[HSE06] ordered Mo0.5W0.5S2 (C2/m, #12), free-standing 2D crystal, 3-layer stack: electron affinity = 4.1 eV
[r2SCAN] SnSi2CGe2(0 1 0) (Cm, #8), thickness t = 3.7 Å: electron affinity = 4.1 eV